Calculated properties

At the r2SCAN+SOC level, Pd4Se (P-421c) (-3% biaxial strain in the (001) plane) shows a density of states within about 0.2 eV of the Fermi level of 0.458 states/eV per atom, an energy relative to the unstrained cell of 11.24 meV/atom and a mean in-plane stress, positive in tension of -3.467 GPa.
At the HISS+SOC level, Ti2Al3 (Fdd2, #43) shows a density of states within about 0.2 eV of the Fermi level of 0.350 states/eV per atom.
According to HSE06, NiIr2 (P-3m1) (on the lattice of RuIr2) has a density of states within about 0.2 eV of the Fermi level of 0.488 states/eV per atom, a spin polarisation near the Fermi level of 13.21 % and a largest spin moment on one atom of 1.276 μB.
At the mBEEF level, TaWPt6 (P-6m2, #187) shows a density of states within about 0.2 eV of the Fermi level of 0.387 states/eV per atom.
According to PBEsol, SrCaLa4In2N2 (I4/mmm, #139) (remark: doubtful: the average over energy may be far from the value at the Fermi level itself, and can even change the other way) has a density of states within about 0.2 eV of the Fermi level of 0.551 states/eV per atom.
According to LDA, NiIn2 (I4/mcm, #140) (constrained to the IrIn2 lattice) has a density of states within about 0.2 eV of the Fermi level of 0.478 states/eV per atom.
According to PBEsol, Ta3Ir2NiZnAl2 (Amm2) has a density of states within about 0.2 eV of the Fermi level of 0.347 states/eV per atom, a shear modulus (Hill average) of 104.7 GPa, a Young's modulus (Hill average) of 271.6 GPa, a Poisson's ratio (Hill average) of 0.297, a longitudinal speed of sound in a polycrystal of 5.143 km/s and a transverse speed of sound in a polycrystal of 2.761 km/s.
According to LDA, Ta4WNb (P4/mmm, #123) has a density of states within about 0.2 eV of the Fermi level of 1.153 states/eV per atom.
According to rVV10, La2NiZn (Amm2, #38) (at p = 4.5 GPa) has a density of states within about 0.2 eV of the Fermi level of 1.019 states/eV per atom and a mean Fermi velocity of 2.647 10⁵ m/s.
At the revTPSS level, Sc2IrCu (Fm-3m, #225) ((110) plane strained biaxially by +2.4%) shows a density of states within about 0.2 eV of the Fermi level of 0.606 states/eV per atom and a mean Fermi velocity of 4.751 10⁵ m/s.
According to r2SCAN, HfAuZn2 (F-43m, #216) has a density of states within about 0.2 eV of the Fermi level of 0.321 states/eV per atom and a mean Fermi velocity of 7.271 10⁵ m/s.
According to r2SCAN, ScZr4Ga (Cmmm, #65) has a density of states within about 0.2 eV of the Fermi level of 1.037 states/eV per atom.
At the PBEsol level, CoNi2Ga3 (P4/mmm, #123) (at p = 2 GPa) shows a density of states within about 0.2 eV of the Fermi level of 0.545 states/eV per atom.
At the TM level, TiPt2Cu (I4/mmm) shows a density of states within about 0.2 eV of the Fermi level of 0.431 states/eV per atom and a mean Fermi velocity of 5.009 10⁵ m/s.
According to HSE06, LuScSi (I4/mmm, #139) has a density of states within about 0.2 eV of the Fermi level of 0.693 states/eV per atom.
According to r2SCAN+rVV10, MgHg3RhNi (C2/m) has a density of states within about 0.2 eV of the Fermi level of 0.417 states/eV per atom.